Formula, Space group, Theory, Calculated bandgap [eV]
BaSrZr₂O₆, "Fm3̄m, No. 225", HSE06@PBE, 5.15